{"formula": "Zn3S2Te", "sg": "Imm2", "case": "neutral Zn vacancy (next to 3 S and 1 Te), 30-atom cell", "xc": "EV93", "remark": "doubtful", "net spin magnetic moment per cell [μ_B]": 0.385, "largest local magnetic moment (spin contribution) [μ_B]": 0.074}
{"formula": "laurionite-type BaHOCl (0 1 0)", "case": "4.8 Å film", "xc": "PBEsol", "computed E_gap [eV]": 4.61}
{"formula": "monoclinic Mo2SeTe3", "sg": "#8", "xc": "rVV10", "computed E_gap [eV]": 0.66}
{"formula": "trigonal Ag2TeI6", "sg": "#162", "case": "2D slab, 2 layers", "xc": "HISS+SOC", "computed E_gap [eV]": 2.05}
{"formula": "monoclinic titanium vanadium carbide (Ti2V3C4)", "sg": "#12", "case": "(0 0 1) surface plane, 19.0 Å film", "xc": "r²SCAN", "E_vac − EF [eV]": 3.08}
{"formula": "tetragonal silver copper indium telluride (AgCuIn2Te4)", "sg": "#121", "case": "(1 0 0) surface plane, 6.3 Å film", "xc": "HSE06", "mean distance to the closest neighbouring atom [angstrom]": 2.606, "geometric slab thickness excluding atomic radii [angstrom]": 7.045, "shortest interatomic distance [angstrom]": 2.553}
{"formula": "monoclinic Ca3Y3AsP2S3", "sg": "#8", "xc": "PET-MAD-S 1.6 (machine-learned potential)", "volume [Å³/atom]": 23.8}
{"formula": "TiTaMoRh", "sg": "F-43m", "case": "(110) surface, 4.4 Å film", "xc": "r²SCAN", "E_vac − EF [eV]": 4.35}
{"formula": "tetragonal Rh-Co compound Rh4Co", "sg": "#87", "xc": "EV93", "DOS within ~0.2 eV of EF [states/eV per atom]": 1.410, "spin polarization P close to the Fermi level [%]": -5.38, "largest local magnetic moment (spin contribution) [μ_B]": 1.909}
{"formula": "Ge7Si3C4", "sg": "Cm", "case": "neutral Ge interstitial, 42-atom cell", "xc": "r²SCAN", "largest displacement of a host atom [angstrom]": 2.033}
{"formula": "orthorhombic Ru-Ni-Cu compound RuNiCu (0 1 0)", "sg": "#44", "case": "3.6 Å film", "xc": "PBEsol", "mean distance to the closest neighbouring atom [angstrom]": 2.450, "geometric slab thickness excluding atomic radii [angstrom]": 2.090, "shortest interatomic distance [angstrom]": 2.429}
{"formula": "rhombohedral magnesium cadmium zinc oxide (MgCdZn5O7)", "sg": "#160", "case": "neutral Cd_Zn (site 3 of 5), 42-atom cell", "xc": "AM05", "computed maximum gap around the Fermi energy [eV]": 0.525, "computed energy separation between the highest filled and lowest empty states [eV]": 0.525}
{"formula": "tetragonal Pd-Cu-Bi compound Pd9Cu2Bi", "sg": "#123", "case": "Ni_Pd (site 2 of 4), 1 in 18", "xc": "SevenNet-0 (machine-learned potential)", "substitution energy [eV]": 0.15}
{"formula": "monoclinic Ti-Au compound TiAu4", "sg": "#12", "case": "Ru_Ti, 1 in 6", "xc": "HSE06", "DOS within ~0.4 eV of EF [states/eV per atom]": 0.255, "spin polarization P close to the Fermi level [%]": 11.25, "net spin magnetic moment per cell [μ_B]": 6.01, "largest local magnetic moment (spin contribution) [μ_B]": 2.490}
{"formula": "Heusler ScNi2Al", "xc": "r²SCAN", "volume [Å³/atom]": 13.5}
{"formula": "MnFeNi2", "sg": "R3m", "xc": "PBEsol", "remark": "doubtful", "polycrystalline P-wave velocity [km/s]": 6.358, "transverse elastic wave velocity in the polycrystal [km/s]": 3.633, "θD from the mean sound velocity [K]": 552.4}
{"formula": "orthorhombic yttrium copper oxide (YCuO3)", "sg": "#62", "case": "(1 0 0) surface plane, 12.4 Å film", "xc": "PBEsol", "surface energy per unit area [J/m²]": 1.09}
{"formula": "orthorhombic Ca-Ti-Bi compound CaTi3Bi4", "sg": "#69", "xc": "PBEsol", "DOS within ~0.4 eV of EF [states/eV per atom]": 0.541}
{"formula": "Mg2CdZn2O5", "sg": "I-4m2", "case": "Au substituting for Mg, 1 in 10", "xc": "r²SCAN", "a-axis lattice constant [angstrom]": 3.320, "c lattice constant [angstrom]": 23.09, "mean distance between the dopant and its 4 nearest neighbours [angstrom]": 2.269, "ΔV/V (per-atom volumes) [%]": 0.953}
{"formula": "rhombohedral In2TeS", "sg": "#160", "xc": "r2SCAN+D3(BJ)", "CBM effective mass [m_0]": 0.13}
{"formula": "tetragonal gold indium bismuth antimonide (Au4InBiSb2)", "sg": "#139", "case": "neutral Va_Sb, 32-atom cell", "xc": "mBEEF", "DOS within ~0.4 eV of EF [states/eV per atom]": 0.445}
{"formula": "tetragonal W-Co-Pt compound W2CoPt (1 0 0)", "sg": "#139", "case": "7.5 Å film", "xc": "MACE-MPA-0 (machine-learned potential)", "surface energy per unit area [J/m²]": 2.78}
{"formula": "hexagonal hafnium indium gallium nitride (Hf4InGaN2)", "sg": "#187", "xc": "PET-MAD-S 1.6 (machine-learned potential)", "volume [Å³/atom]": 16.2}
{"formula": "orthorhombic strontium selenate (SrSeO4)", "sg": "#63", "case": "(1 0 0) surface plane, 11.2 Å film", "xc": "TASK", "computed lowest direct bandgap [eV]": 6.096}